Formula	Symmetry	Case	Functional	Result
Cu₂ZrP₂	P-3m1	-	GGA-PBEsol	volume 15 Å³ per atom
ferropseudobrookite (ferrous dititanate)	-	-	PBEsol+U	electronic permittivity 6.19; lowest optical vibration at Γ 94 cm⁻¹; highest vibration at Γ, with the longitudinal shift 830 cm⁻¹
VZrO₄	P2/c	-	r2SCAN+U	largest atomic moment 0.77 μB; magnetisation 0.00 T; lead of parallel spins over the best other order -1.2 meV per magnetic atom
MgLaCaSbO₆	Pc	nonmagnetic calculation	r²SCAN	density 5.68 g/cm³; cohesive energy 5.58 eV/atom